Computed values

Crystal  Case  Theory  Remark  Result
α-cristobalite SiO2(101) with 4.9 NH2 per nm²  band of the N-H stretch of NH2 bonded to Hf and Si (the lower in wavenumber of 2 such; one mode per cell) at the reacting site after the step N-H* + HfCl4 → N-HfCl3* + HCl, 1.6 nm² cell  r²SCAN+rVV10  one of several forms of this termination; the product may have lower forms  average length of the bonds undergoing the stretching vibration 1.023 Å; k∥ (Cartesian, interatomic, along the bond) 38.3 eV/Å²
wurtzite-structure GaN  biaxially strained (+2%) (0001) film, monodomain state  PBEsol  not checked against measurements  effective thin-film piezoelectric coefficient d33,f (substrate-clamped, along the surface normal) 2.85 pm/V
gas-phase reaction PdCp(allyl) + NH3 → PdCp(NH2) + propene  -  transition-state theory on r²SCAN-D4//PBE0-D3(BJ)  not checked against measurements; the saddle lies below the separated products; a ground state's spin is unsure; the barrier from the reactants' complex may be much higher  log10 of the effective first-order rate constant in s⁻¹ for 100 Pa of coreactant at 200 °C -7.3; log10 of the effective first-order rate constant in s⁻¹ for 100 Pa of coreactant at 300 °C -4.8; log10 of the effective first-order rate constant in s⁻¹ for 100 Pa of coreactant at 400 °C -3.7
Mo(NH₂)Cl* decomposition to Mo(NH₂)* + Cl* over Mo/N-terminated β-Mo₂N(001)  -  harmonic transition-state theory on RPBE//rev-vdW-DF2  the program warned about an electronic state  log10(kf/s⁻¹) at 200 °C 4.1; log10(kf/s⁻¹) at 300 °C 5.7; log10(kf/s⁻¹) at 400 °C 6.8
perovskite SrTiO3 with 6 Hf for Ti in 8 formula units  one quasi-random cell, stress-free, space group P21, pseudocubic axes a ≤ b ≤ c, single domain at 0 K and fixed strain  LDA  the same calculation in r2SCAN+rVV10 missed its lab check; the cell is polar, so this may be a frozen ferroelectric's response; omits the quantum motion that keeps real SrTiO3 non-polar  lowest principal value of the static dielectric constant κ 31.3; middle eigenvalue of the static dielectric tensor 35.8; static relative permittivity εr (maximum principal value) 47.5
Si₃₀C₁₀O₅₅H₃₀ supercell representing OSG (SiCOH) with 1 terminal methyl per 3 Si  one HF molecule, in the limiting constriction of one cell, whose centre lies 2.5 Å from the nearest atom of the undistorted network, shortest contact 2.26 Å for H···O  PBE0-D3(BJ) on r²SCAN+rVV10 geometries  not checked against measurements; the glass is a bond-switching model; a lower path may be missing  permeation barrier (highest point on the lowest-barrier path through the glass, relative to the free gas) -0.20 eV; bottleneck energy of the easiest diffusion path through the glass, relative to the most stable site 0.30 eV
the reaction CH3C(C)CHCC* → CH3C(C)CHC* + C* on Ru(0001)  -  rev-vdW-DF2  -  TS bond distance of the cleaving C–C bond 2.05 Å; magnitude of the TS imaginary frequency with the slab atoms held fixed 303 1/cm; net Bader charge of the adsorbate at the transition state -1.25 e; ZPE correction to the forward barrier -0.07 eV
pair of neutral Hf and Ta atoms in vacuum  state: lowest found, energy reference: free atoms  scalar-relativistic LDA  not checked against measurements  energy relative to the separated atoms at R = 0.9 Å 427.5 eV; energy relative to the separated atoms at R = 1 Å 250.9 eV
gas-phase reaction BH2(NHtBu) → BH + tBuNH2  -  transition-state theory on ωB97M(2)//PBE0-D3(BJ)  not checked against measurements; the saddle lies below the separated products; the program warned about an electronic state  log10 of the HPL rate constant k∞ in s⁻¹ at 200 °C -37.7; log10 of the HPL rate constant k∞ in s⁻¹ at 300 °C -28.0; log10 of the HPL rate constant k∞ in s⁻¹ at 400 °C -21.2
intermediate in the aqueous cleavage of the Ge-H bond of GeH2(SiH3)-H (a cluster model of SiGe) by OH⁻  3 further explicit waters, etchant at 1 mol/L, direct path with no adduct; at this point: with the bond broken and a new group on the center  B3LYP-D4/C-PCM  -  Ge(central)–H(leaving) bond length 3.500 Å; new Ge–O bond length 1.829 Å; angle between the newly formed bond and the leaving-group bond 41 °
a-Al₂O₃/a-InGaZn₄O₇ interface with a nearby oxygen vacancy  at a depth of 1.0 Å in amorphous InGaZn₄O₇ from interface 1  HISS  one site in one model; the glass itself may hold the carrier; a lower structure may be missing; the same calculation in HSE06 missed its lab check  +2/0 CTL referenced to the VBM of amorphous InGaZn₄O₇ 3.02 eV
gas-phase ion-pair formation e⁻ + SiMe3(StBu) → SiMe3⁺ + StBu⁻ + e⁻  -  B2GP-PLYP-D3(BJ)//ωB97X-D3(BJ)  not checked against measurements  thermochemical threshold at 0 K 8.00 eV